When W2B [I4/mcm] is calculated with r2SCAN meta-GGA, the real part ε1 of the complex permittivity for 633 nm light is 4.8 and the dielectric loss factor ε″ at 633 nm wavelength is 19.
We ran r2SCAN meta-GGA on SrPt₂In₅ [Immm] and found that its real part ε1 of the complex permittivity for 633 nm light is -11 and its dielectric loss factor ε″ at 633 nm wavelength is 23.
When Zr₄PdAg [Cmmm] is calculated with r2SCAN meta-GGA, the real part ε1 of the complex permittivity for 633 nm light is -5.7 and the dielectric loss factor ε″ at 633 nm wavelength is 31.
We ran r2SCAN meta-GGA on YGe₃ [Cmcm] and found that its real part ε1 of the complex permittivity for 633 nm light is -9.2 and its dielectric loss factor ε″ at 633 nm wavelength is 20.
When TiMnGa₂ [P4/mmm] is calculated with r2SCAN meta-GGA, the real part ε1 of the complex permittivity for 633 nm light is 1.4 and the dielectric loss factor ε″ at 633 nm wavelength is 17.
We ran r2SCAN meta-GGA on Mg₂Tl [P6̄2m] and found that its real part ε1 of the complex permittivity for 633 nm light is -24 and its dielectric loss factor ε″ at 633 nm wavelength is 40.
We ran r2SCAN+rVV10 on BiIn₂Te₃ [Immm] and found that its real part ε1 of the complex permittivity for 633 nm light is -4.1 and its dielectric loss factor ε″ at 633 nm wavelength is 26.
When V₅Fe [Cmmm] is calculated with r2SCAN meta-GGA, the real part ε1 of the complex permittivity for 633 nm light is -6.7 and the dielectric loss factor ε″ at 633 nm wavelength is 35.
When Sc2MgAg6 [C2/m] is calculated with r2SCAN meta-GGA, the real part ε1 of the complex permittivity for 633 nm light is -2.1 and the dielectric loss factor ε″ at 633 nm wavelength is 15.
We ran r2SCAN meta-GGA on CaMo₆S₈ [R3̄] and found that its real part ε1 of the complex permittivity for 633 nm light is 21 and its dielectric loss factor ε″ at 633 nm wavelength is 6.6.
We ran r2SCAN meta-GGA on Sc₁₂Cu₆Sn [Im3̄] and found that its real part ε1 of the complex permittivity for 633 nm light is -5.0 and its dielectric loss factor ε″ at 633 nm wavelength is 21.
We ran r2SCAN+rVV10 on La₈As₄PS₃ [R3̄m] and found that its real part ε1 of the complex permittivity for 633 nm light is 7.9 and its dielectric loss factor ε″ at 633 nm wavelength is 3.1.
When W₂Ni₃Ir₄ [C2/m] is calculated with r2SCAN meta-GGA, the real part ε1 of the complex permittivity for 633 nm light is 5.6 and the dielectric loss factor ε″ at 633 nm wavelength is 32.
When Ca₂Pd₃CuSn₄ [P4̄m2] is calculated with r2SCAN meta-GGA, the real part ε1 of the complex permittivity for 633 nm light is -11 and the dielectric loss factor ε″ at 633 nm wavelength is 8.9.
We ran r2SCAN+rVV10 on SnGe₄Te₅ [Immm] and found that its real part ε1 of the complex permittivity for 633 nm light is -35 and its dielectric loss factor ε″ at 633 nm wavelength is 39.
We ran r2SCAN meta-GGA on NbNiRhIr [Pmmm] and found that its real part ε1 of the complex permittivity for 633 nm light is 13 and its dielectric loss factor ε″ at 633 nm wavelength is 49.
When Ca₂CuZn₃Al₄ [P4̄m2] is calculated with r2SCAN meta-GGA, the real part ε1 of the complex permittivity for 633 nm light is -2.1 and the dielectric loss factor ε″ at 633 nm wavelength is 15.
We ran r2SCAN meta-GGA on HfNi₄B₄ [P4₂/nmc] and found that its real part ε1 of the complex permittivity for 633 nm light is 0.47 and its dielectric loss factor ε″ at 633 nm wavelength is 23.
When Zr₃Ni₂In₃ [P6̄2m] is calculated with r2SCAN meta-GGA, the real part ε1 of the complex permittivity for 633 nm light is 3.0 and the dielectric loss factor ε″ at 633 nm wavelength is 22.
We ran r2SCAN meta-GGA on TiTa₆W₅ [Immm] and found that its real part ε1 of the complex permittivity for 633 nm light is -1.2 and its dielectric loss factor ε″ at 633 nm wavelength is 16.
We ran r2SCAN meta-GGA on PdPt₅Bi [P4/mmm] and found that its real part ε1 of the complex permittivity for 633 nm light is -15 and its dielectric loss factor ε″ at 633 nm wavelength is 24.
When Ce₆Mg₂₃Si [Fm3̄m] is calculated with r2SCAN meta-GGA, the real part ε1 of the complex permittivity for 633 nm light is -6.8 and the dielectric loss factor ε″ at 633 nm wavelength is 17.
We ran r2SCAN meta-GGA on ZnIn₅S₈ [F4̄3m] and found that its real part ε1 of the complex permittivity for 633 nm light is 5.1 and its dielectric loss factor ε″ at 633 nm wavelength is 0.24.
We ran r2SCAN meta-GGA on ScZr₂C₂ [Immm] and found that its real part ε1 of the complex permittivity for 633 nm light is 4.9 and its dielectric loss factor ε″ at 633 nm wavelength is 11.
We ran r2SCAN meta-GGA on YMnCoSi₂ [I4̄m2] and found that its real part ε1 of the complex permittivity for 633 nm light is 4.4 and its dielectric loss factor ε″ at 633 nm wavelength is 15.
We ran r2SCAN meta-GGA on Ta5Ge3C [P63/mcm] and found that its real part ε1 of the complex permittivity for 633 nm light is 0.82 and its dielectric loss factor ε″ at 633 nm wavelength is 23.
We ran r2SCAN meta-GGA on Sc₂Zn₃In₃ [Pm] and found that its real part ε1 of the complex permittivity for 633 nm light is -2.7 and its dielectric loss factor ε″ at 633 nm wavelength is 25.
We ran r2SCAN meta-GGA on Y₃IrAl₃Sn₂ [P6̄2m] and found that its real part ε1 of the complex permittivity for 633 nm light is 9.5 and its dielectric loss factor ε″ at 633 nm wavelength is 19.
When V2Ru5Ge [Pbam] is calculated with r2SCAN meta-GGA, the real part ε1 of the complex permittivity for 633 nm light is 9.8 and the dielectric loss factor ε″ at 633 nm wavelength is 51.
When Ag₂Au₆Sb [C2/m] is calculated with r2SCAN meta-GGA, the real part ε1 of the complex permittivity for 633 nm light is -16 and the dielectric loss factor ε″ at 633 nm wavelength is 16.
When BaCuAl₆ [P4/mmm] is calculated with r2SCAN meta-GGA, the real part ε1 of the complex permittivity for 633 nm light is 6.6 and the dielectric loss factor ε″ at 633 nm wavelength is 28.
When CaZrAl4 [F-43m] is calculated with r2SCAN meta-GGA, the real part ε1 of the complex permittivity for 633 nm light is 17 and the dielectric loss factor ε″ at 633 nm wavelength is 37.